DFT results

HSE06 gives O vacancy in amorphous In–Ga–Mg–O with a cation ratio In:Ga:Mg of 1:1:1 (Fermi energy at E_C, chemical potential set by ½O2) (remark: a learned potential made the glass; not checked against measurements; at some sites another trap is over 1 eV lower) a SD of E_form over sites (charge state 0) of 0.46 eV. rev-vdW-DF2 predicts that the decomposition of surface-bound HCOO to surface-bound HCO and oxygen adatom on Ir(100) (remark: not checked against measurements) has a reaction energy with each species adsorbed separately of 0.08 eV. r²SCAN on r²SCAN+rVV10 geometries gives the reaction Se-Se + H2 → Se-H + H-Se of one molecule with one Se-Se bond in As2Se3 in the amorphous state (chosen typical bond 2.36 Å, attacked Se 1×Se + 1×As, leaving Se 1×Se + 1×As at 97° to the bond) (remark: the same calculation in r2SCAN+rVV10 missed its lab check on reaction energies; a learned potential made the glass) a ΔE_r with respect to the isolated gas molecule and the empty glass host (exothermic if < 0) of 0.23 eV. HSE06 + one-dimensional multiphonon theory gives the C_O-V_O complex in α-aluminium oxide (overall spin moment 1 μB when the defect charge is -1, 0 μB when it is -2, metastable arrangement when it is -1) (remark: such values missed their lab check badly, and real capture can be far faster) a direct MPE electron capture cross section at 300 K (initial charge -1) of 4.5e-21 cm², a direct MPE electron capture cross section at 150 K (initial charge -1) of 4.4e-22 cm², a direct MPE electron capture cross section at 450 K (initial charge -1) of 3.3e-20 cm², a direct multiphonon electron capture coefficient at 300 K for the defect in charge state -1 of 8.6e-14 cm³/s and an activation energy of the electron capture cross-section near 300 K, charge state -1 of 0.11 eV.